Calculated properties

r2SCAN+D3(BJ) gives C8H10ClNO (space group P-1, #2) an average electron effective mass of 2.76 m_e. DFT-r2SCAN gives In3GaGe4O14 (space group R-3m) an average electron effective mass of 0.22 m_e. rVV10 predicts that C8H6S2 (space group P21/c, #14) (remark: doubtful) has an average electron effective mass of 2.66 m_e. DFT-PBEsol gives K4Pt2Te3Se (space group Cm, #8) (biaxially strained by -0.8% in the (100) plane) (remark: doubtful) an average electron effective mass of 0.39 m_e. HLE17 predicts that In4S2Se3Te (space group Pm, #6) has an average electron effective mass of 0.38 m_e. mBEEF predicts that Cd2Al3GaTe8 (space group C2, #5) has an average electron effective mass of 0.54 m_e. DFT-PBEsol predicts that SrTa2O6 (space group P4/mmm) (remark: doubtful) has an average electron effective mass of 0.40 m_e. r2SCAN+D4 predicts that C8H6Br4 (space group P-1, #2) (remark: doubtful) has an average electron effective mass of 2.82 m_e. rVV10 gives C22I14 (space group C2/m, #12) an average electron effective mass of 0.84 m_e. DFT-PBEsol predicts that MgCd2Zn2O5 (space group I-4m2, #119) has an average electron effective mass of 0.10 m_e. DFT-PBEsol predicts that fergusonite LuNbO4 (space group C2/c) (-1% uniaxial strain along [010]) (remark: doubtful) has an average electron effective mass of 1.54 m_e. HSE06+D3 predicts that COTe (space group R3m) (-1% uniaxial strain along [11-20]) (remark: doubtful) has an average electron effective mass of 1.13 m_e. r2SCAN+D3(BJ) predicts that C10H12O8 (space group P-1) (at 4 GPa) has an average electron effective mass of 3.77 m_e. optB88-vdW gives La2Sb2O4I3Br (space group I4mm, #107) an average electron effective mass of 0.24 m_e. DFT-HSE06 predicts that α-quartz GeO2 (space group P3121) (-1% uniaxial strain along [0001]) has an average electron effective mass of 0.42 m_e. rVV10 predicts that InSnCrF6 (space group P3, #143) has an average electron effective mass of 1.16 m_e. DFT-r2SCAN predicts that Zn4Cd6SeSTe8 (space group P1) (-0.5% biaxial strain in the (001) plane) has an average electron effective mass of 0.10 m_e. vdW-DF2 gives AlSiO3 (space group P-31m, #162) (ε_biax = +1.5% in the (0001) plane, all other strains zero) an average electron effective mass of 0.45 m_e. DFT-HSE06 predicts that CsKNa2Mg4Bi4 (space group I4mm, #107) has an average electron effective mass of 0.08 m_e. HSE06+D3(BJ) predicts that C16H11ClO (space group P1, #1) (biaxially strained by -0.5% in the (001) plane) (remark: doubtful) has an average electron effective mass of 5.56 m_e. PBEsol+SOC gives NiO (space group R-3m) (+0.75% uniaxial strain along [1-100]) (remark: doubtful) an average electron effective mass of 0.91 m_e. DFT-PBEsol predicts that MgZn3STe3 (space group Amm2, #38) (+2% [100] uniaxial strain) has an average electron effective mass of 0.10 m_e. DFT (LDA) gives Sn3P4 (space group P-43m, #215) (biaxially strained by +1.6% in the (111) plane) an average electron effective mass of 0.31 m_e. N12-SX predicts that RbLi2BrCl2 (space group Immm, #71) (-0.8% [010] uniaxial strain) has an average electron effective mass of 0.41 m_e.